Calculated properties

At the SG4 level, the (10-10) surface of Cu2GaRhSc4 (R-3m) (6.6-Å-thick slab) shows an electron work function of 3.36 eV.
According to r²SCAN, the (010) surface of CsVSSe2 (P-1) (6.6 Å film) has a highest spin moment of any atom of 0.018 μB.
According to r²SCAN, a (101) film of Ti3Mo2Zn (about 9 Å thick ({310} on the underlying cubic axes), with V for the outermost Ti) has an electron work function of 3.63 eV.
At the r²SCAN level, a neutral barium vacancy in Ba3NaO6Sb (R-3c) (vs. pure elements, 44 atoms/cell) shows an E_form of 9.00 eV.